Li$_{3}$TaO$_{4}$ in P2/c, No. 13 by DFT (r2SCAN) → net magnetic moment 0.00 μB/atom
FrCs$_{2}$AgAt$_{4}$ in I$\bar{4}$2m, No. 121 by r2SCAN+rVV10 → calculated least direct gap 2.74 eV
BaSrGeO4 in Pnma by DFT (r2SCAN) → volume 15.7 Å³/atom
EuCd(CO$_{3}$)$_{2}$ in R$\bar{3}$, No. 148 by DFT (r2SCAN) → volume 12.8 Å³/atom
Fe$_{3}$B$_{2}$ in Pnma, No. 62 by DFT (PBE) → volume 8.8 Å³/atom
K$_{2}$NaAlH$_{6}$ in Fm$\bar{3}$m, No. 225 by hybrid DFT (HSE06) → calculated band gap 3.51 eV
LaPdIn$_{4}$ in Cmcm, No. 63 by DFT (r2SCAN) → shear modulus 31.8 GPa, Young's modulus 83 GPa
EuBr2 in Fm-3m by r2SCAN+rVV10 → formation energy -2.30 eV/atom; vs lab value: EuBr2 (tetragonal, P4/n): formation enthalpy -719.6 kJ/mol (298.15 K)